compound & symmetry & case & functional & result \\
\hline
MoV₃Se₈ & C2/m, #12 & (001) in-plane biaxial strain of -1.6% & DFT-PBEsol & d_max from Se to its first coordination shell 2.487 angstrom; out-of-plane strain normal to (001) 0.644 % \\
CdZnSSe & Pmm2, #25 & under uniaxial strain of +3.6% in the [010] direction, other dimensions fixed & Stillinger-Weber (force field) & strain energy per atom 11.31 meV per atom; uniaxial stress (+ tensile, − compressive) 4.159 GPa \\
LaAl₆ & Pm3̄m, #221 & - & DFT (LDA) & mean atomic volume 30.0 Å³/atom \\
In₂PSb & R3m, #160 & at a pressure of 4 GPa & DFT-PBEsol & mean atomic volume 27.7 Å³/atom \\